With PBE+D3(BJ), we obtain for wurtzite aluminum antimonide (biaxially strained by -0.75% in the (0001) plane) an E_strain of 1.261 meV atom⁻¹ and a mean biaxial stress (tension positive) of -0.934 GPa.